Calculated properties

## gas-phase reaction AlH(C₂H₅)₂ + H₂ → AlH₂(C₂H₅) + C₂H₆
r²SCAN-D4//ωB97X-D3(BJ) results
remark: the same calculation in ωB97M-V missed its lab check on activation energies
activation enthalpy at 298 K relative to the separated reactants on the singlet surface: 81.0 kJ/mol